PBE+U gives CaFe2SiO6 (space group Cc) a magnetic moment of 0.00 μ_B/atom.
DFT (PBE) predicts that FeCdIn8 (space group C222) (+5.4% shear strain between [010] and [100]) has a magnetic moment of 0.17 μ_B/atom.